First-principles data

Calculations on CuAl31Bi16P16 [No. 5] with r²SCAN+rVV10 yield an enthalpy of formation of -0.27 eV per atom.

With r²SCAN, we obtain for CaMg4Au2(310) [No. 136] a specific surface energy of 0.86 J m-2.